First-principles data

crystal  symmetry  case  method  remark  initial-state C 1s binding-energy shift from the perfect crystal (one atom 1.3 Å from the defect's centre) [eV]  initial-state C 1s binding-energy shift from the perfect crystal (mean over 3 atoms 2.0 Å from the defect's centre) [eV]  initial-state C 1s binding-energy shift from the perfect crystal (mean over 2 atoms 3.4 Å from the defect's centre) [eV]  initial-state C 1s binding-energy shift from the perfect crystal (mean over 3 atoms 4.1 Å from the defect's centre) [eV]
4H-carborundum  P6_3mc  C–S complex (CSi–SC), 4H, q = 0, C site (4 × Si at 1.88–1.90 Å) + Si site (4 × C at 1.88–1.89 Å)  r2SCAN  such values missed their lab check  1.73  0.52  0.18  -0.32